First-principles data

amorphous In-Ga-Zn-O (In:Ga:Zn = 1:3:6), nearest metal to an H on metal at an O vacancy holding one H (charge -1; with two electrons trapped on metals) / LAK ΔSCF on r2SCAN geometries (remark: not checked against measurements; a learned potential made the glass; without the cell's charged background, about 0.2 eV higher per unit of positive charge; some sites may ionize in a larger cell; some sites include a lasting rearrangement of the glass; most sites are probably less stable than at charge +1) / site-averaged Zn 2p CLS (16 Zn sites, site BE minus mean Zn BE in the defect-free film) 0.07 eV / Zn 2p BE shift vs. the defect-free film's Zn mean (lowest of 16 Zn sites) -0.38 eV / Zn 2p core-level binding energy shift relative to the Zn average in the defect-free film (maximum over 16 sites where the atom is Zn) 0.46 eV
gallium zinc oxide (amorphous, 1 Ga per 2 Zn), Zn atom (neighbours O at 1.95, 1.96 and 2.05 Å; H at 1.64 Å; nearest metal Zn at 2.65 Å; 1.64 Å from the defect) at an O vacancy holding two H (charge +2; as one H on metal and a hydroxyl; the missing O was bonded to 1 Ga and 3 Zn; nearest metals Zn at 1.7 Å, Zn at 2.0 Å, Zn at 2.9 Å, Ga at 3.0 Å and Zn at 3.1 Å) / HSE06 ΔSCF on r2SCAN geometries (remark: not checked against measurements; a learned potential made the glass; includes a lasting rearrangement of the glass; without the cell's charged background, about 0.2 eV higher per unit of positive charge) / zinc 2p core-level binding energy minus its mean value in the film without defects 0.93 eV
indium zinc oxide (amorphous, 1 In per 2 Zn), Zn atom (with a share of the trapped electrons; neighbours O at 1.97, 2.03 and 2.06 Å; nearest metal In at 2.64 Å; 1.96 Å from the defect) at an O vacancy with one H 4.2 Å away (charge -1; as H on metal; the missing O was bonded to 2 In and 2 Zn; the metals nearest to the vacant site are In at 1.6 Å, Zn at 2.0 Å, Zn at 2.5 Å, In at 3.1 Å and Zn at 3.3 Å) / r2SCAN ΔSCF (remark: not checked against measurements; a learned potential made the glass; it may ionize in a larger cell; metals trap two of the electrons, and in HSE06 such forms are almost never as stable as charge +1; without the cell's charged background, about 0.2 eV higher per unit of positive charge) / zinc 2p core-level binding energy minus its mean value in the film without defects 0.00 eV
amorphous In-Ga-Zn-O (In:Ga:Zn = 1:1:2), metal with a share of the trapped electrons at interstitial H (charge -1; with two electrons trapped on metals) / LAK ΔSCF on r2SCAN geometries (remark: not checked against measurements; a learned potential made the glass; without the cell's charged background, about 0.2 eV higher per unit of positive charge; some sites may ionize in a larger cell; most sites include a lasting rearrangement of the glass; most sites are probably less stable than at charge +1) / site-averaged Zn 2p CLS (11 Zn sites, site BE minus mean Zn BE in the defect-free film) -0.05 eV / Zn 2p BE shift vs. the defect-free film's Zn mean (lowest of 11 Zn sites) -0.57 eV / Zn 2p core-level binding energy shift relative to the Zn average in the defect-free film (maximum over 11 sites where the atom is Zn) 0.39 eV
amorphous In-Ga-Zn-O (In:Ga:Zn = 1:1:4), Zn atom (neighbours O at 1.84, 1.91 and 1.92 Å; nearest metal Zn at 2.98 Å; 2.73 Å from the defect) at interstitial H (charge +1; as a hydroxyl; nearest metals Zn at 2.4 Å, In at 2.5 Å, Zn at 2.5 Å, In at 2.6 Å and Zn at 2.7 Å) / LAK ΔSCF on r2SCAN geometries (remark: not checked against measurements; a learned potential made the glass; includes a lasting rearrangement of the glass; without the cell's charged background, about 0.2 eV higher per unit of positive charge) / zinc 2p core-level binding energy minus its mean value in the film without defects 0.37 eV
amorphous In-Ga-Zn-O (In:Ga:Zn = 1:2:1), nearest metal to an H on metal at an O vacancy holding two H (charge 0) / LAK ΔSCF on r2SCAN geometries (remark: not checked against measurements; a learned potential made the glass; some sites include a lasting rearrangement of the glass) / site-averaged Zn 2p CLS (4 Zn sites, site BE minus mean Zn BE in the defect-free film) 0.11 eV / Zn 2p BE shift vs. the defect-free film's Zn mean (lowest of 4 Zn sites) -0.44 eV / Zn 2p core-level binding energy shift relative to the Zn average in the defect-free film (maximum over 4 sites where the atom is Zn) 0.50 eV / site-to-site variation (1σ) in the Zn 2p core-level shift across the 4 sites where the atom in question is Zn 0.46 eV
gallium zinc oxide (amorphous, 1 Ga per 1 Zn), Zn atom (neighbours O at 1.85, 1.92 and 1.95 Å; nearest metal Ga at 2.64 Å; 2.34 Å from the defect) at an O vacancy (charge +2; the missing O was bonded to 1 Ga and 3 Zn; nearest metals Ga at 2.1 Å, Zn at 2.2 Å, Zn at 2.3 Å, Zn at 2.4 Å and Zn at 3.7 Å) / LAK ΔSCF on r2SCAN geometries (remark: not checked against measurements; a learned potential made the glass; without the cell's charged background, about 0.2 eV higher per unit of positive charge) / zinc 2p core-level binding energy minus its mean value in the film without defects 1.31 eV